Task: estimate the PBEsol on HSE06 geometries result for a nearest-neighbor Hf_Al–Hf_Al pair in AlN (charge 0, spin 1, about Cs symmetry, nucleus: Al with 4 N at 1.85 to 1.90 Å, 3.03 Å from the atom with the most spin) (remark: the ground state is unsure).
Answer: ²⁷Al CQ -3.45 MHz and ∫(ρ↑ − ρ↓) dV over the atom's Voronoi cell 0.040 electrons

Task: estimate the r2SCAN on HSE06 geometries result for a nearest-neighbor N_O–Ga_Al pair in alpha-Al2O3 (charge 0, spin 1/2, about C1 symmetry, nucleus: Al with 5 O at 1.86 to 2.00 Å and 1 N at 1.89 Å, 1.89 Å from the atom with the most spin).
Answer: ²⁷Al CQ -6.10 MHz and ∫(ρ↑ − ρ↓) dV over the atom's Voronoi cell -0.001 electrons